- CsRbTeI6 in F-43m, +4.5% uniaxial strain along [001], other dimensions held: PET-OMat-S (machine-learned potential) energy relative to the unstrained cell 3.350 meV/atom, uniaxial stress, positive in tension 0.416 GPa
- AlIn5N6 in Cm, ε_[100] = +2.25%, uniaxial: PET-OMAD-S (machine-learned potential) energy relative to the unstrained cell 3.624 meV/atom, uniaxial stress, positive in tension 3.552 GPa
- ordered MnSi0.25Ge0.75 in R3, -3% equibiaxial strain in (11-20): PET-OMat-S (machine-learned potential) energy relative to the unstrained cell 18.66 meV/atom, mean in-plane stress, positive in tension -8.155 GPa
- pre-perovskite O3PbTi in I4/m, -2.25% (110) biaxial strain, out-of-plane dimension fixed: MACE-MPA-0 (machine-learned potential) energy relative to the unstrained cell 8.091 meV/atom, mean in-plane stress, positive in tension -3.938 GPa
- ordered Hf0.5Ti0.5Ge in Amm2, +3% equibiaxial strain in (001): PET-OMAD-S (machine-learned potential) energy relative to the unstrained cell 21.18 meV/atom, mean in-plane stress, positive in tension 6.319 GPa
- ScGaN2 in R-3m, -0.5% biaxial strain in the (10-10) plane: DFT-PBE energy relative to the unstrained cell 0.672 meV/atom, mean in-plane stress, positive in tension -1.876 GPa
- FeMnNi2 in Pmmm, +1.6% equibiaxial strain in (001): MEAM (force field) (remark: not the ground state) energy relative to the unstrained cell 5.405 meV/atom, mean in-plane stress, positive in tension 4.594 GPa
- ordered K0.5Li0.5NbO3 in R3m, -1.6% equibiaxial strain in (0001): DFT-r2SCAN energy relative to the unstrained cell 3.675 meV/atom, mean in-plane stress, positive in tension -2.394 GPa
- N5Sc4Y in Immm, +1.6% equibiaxial strain in (001): PET-OMAD-S+D3(BJ) (machine-learned potential) energy relative to the unstrained cell 8.467 meV/atom, mean in-plane stress, positive in tension 7.085 GPa
- TeZn in P6_3mc, -1% equibiaxial strain in (0001): DFT-PBEsol energy relative to the unstrained cell 2.154 meV/atom, mean in-plane stress, positive in tension -1.120 GPa
- rutile O2Sn in P4_2/mnm, -3% equibiaxial strain in (001): DFT-PBE energy relative to the unstrained cell 20.23 meV/atom, mean in-plane stress, positive in tension -8.757 GPa
- ZrTiMo2Si4 in Pmm2, -2% uniaxial strain along [001]: DFT-PBE (remark: doubtful) energy relative to the unstrained cell 2.789 meV/atom